DFT results

formula & space group & system & method & remark & result \\
\hline
α-cristobalite SiO2(101) with 4.9 single silanols per nm² & - & band of the O-H stretch of weakly hydrogen-bonded OH bonded to Si (the higher in wavenumber of 2 such; 2 modes per cell) at the reacting site before the step O-H* + HfCp(NMe2)3 → O-Hf(NMe2)3* + CpH, 1.6 nm² cell & r2SCAN+rVV10 & not checked against measurements & IR band intensity per simulation cell (electric field along the surface normal) 8.9 km/mol \\
the reaction MoH2(EtCp)2* → MoH2(EtCp)* + (EtCp)* on Mo(110) & - & - & r2SCAN+rVV10//rev-vdW-DF2 & the same calculation in rev-vdW-DF2 missed its lab check; an adsorbate's ring lies on the surface, and has nearly left its metal; it probably has a faster way to split & activation barrier relative to the adsorbed reactant 0.38 eV \\
Nb4N3 & I4/mmm & Sc migration by the vacancy mechanism, on Nb's site, paired with a vacancy of Nb, rich limits set by the pure elements or spontaneous vacancies, ignoring other compounds & RPBE on r2SCAN geometries & the same calculation in r2SCAN missed its lab check; diffusion in real samples may be far faster & E_a for diffusion, equilibrium c_v, Nb-rich 4.72 eV; E_a for diffusion, equilibrium c_v, N-rich 3.35 eV \\
first reaction intermediate formed when the H₂PO₄⁻ ion cleaves the Si-N bond of Si(CH₃)(NH₂)₂-NHSiH₃ (a model cluster for SiCN) in aqueous solution & - & 3 further explicit waters, etchant at 1 mol/L, associative path; at this point: adduct & ωB97M-V/SMD//B3LYP-D4 & - & WBI(Si–N_leaving) 0.77; IAO partial charge of the central Si 1.66 e; net atomic charge of the leaving N from IAO population analysis -1.17 e; Wiberg bond index of the newly formed Si–O bond 0.51 \\
baddeleyite-type HfO₂ & - & pair made of a Ta-on-Hf substitution and an Y-on-Hf substitution, charge +1, spin 1/2, about C1 symmetry, nucleus: Hf with 7 O at 2.03 to 2.29 Å, 2.14 Å from the atom with the most spin & HSE06 & - & site spin magnetisation (Voronoi-cell integration) -0.013 electrons; l = 0 projected spin population in the atom's PAW sphere -0.001 electrons; p-projected spin magnetization within the atom's PAW sphere -0.001 electrons; atomic d spin population ρ_d (PAW sphere) -0.014 electrons \\
diamond cubic Si & Fd-3m & Se on Si's site next to interstitial Ni, charge +1, spin 1/2, about Cs symmetry, nucleus: Si with 3 Si at 2.33 to 2.34 Å and 1 Se at 2.49 Å, with the most spin & HSE06 & probably depends on the cell's size; the isotropic part lacks core polarization & ²⁹Si isotropic hyperfine coupling constant -29.5 MHz; axial component b of the ²⁹Si hyperfine tensor (A∥ = a + 2b) -15.1 MHz \\
one Sc atom on free-standing monolayer 1T-HfS2 with one S vacancy in the upper face & - & - & RPBE on r2SCAN+rVV10 geometries & the same calculation in r2SCAN+rVV10 missed its lab check; may not be converged & energy at the top of the pass-through barrier, relative to the atom far from the sheet -1.40 eV; saddle-point energy for permeation through the sheet, relative to an adatom on the pristine sheet 2.42 eV \\
the reaction CH3CH2OH* → CH2CH2OH* + H* on Ru(0001) precovered with 0.6 cymene per nm² & - & 1.59 nm² cell, cymene: p-cymene & harmonic transition-state theory on optB88-vdW//rev-vdW-DF2 & the same calculation in rev-vdW-DF2 missed its lab check on clean surfaces' barriers; any barrier to entering the layer is left out & log10 of the reactive sticking coefficient at 300 °C, neglecting site blocking by the layer -3.3 \\